First-principles data

| formula | symmetry | method | result |
|---|---|---|---|
| L21-Ni2TiAl | - | PBE | volume 12.8 Å³ per atom |
| WPtIn4 | F222, #22 | r2SCAN+rVV10 | energy of formation 0.11 eV per atom |